{"compound": "Li4Ba2Ca2SbAs3", "space_group": "Cm", "method": "SCAN+rVV10", "remark": "doubtful: it includes the strain energy of another functional's geometry", "energy relative to the composition-weighted average of Li2BaCaAs2 and Li2BaCaSb2 in their P-3m1 forms [meV per atom]": 12.01}